DFT results

| Compound | System | Functional | Remark | Equilibrium charge state for EF = E_VBM of a-In2O3 [e] | Stable charge state at the CBM of amorphous In2O3 [e] |
|---|---|---|---|---|---|
| vacant O site with 2 neighboring Hf exchanged for 2 La near the boundary between an amorphous HfO2 film and the underlying amorphous In2O3 | 0.0 Å into the amorphous HfO2 from interface 1 | HSE06 | one site in one model; shallow levels aren't counted; the defect moves or rebonds away from this site | 2 | 0.00 |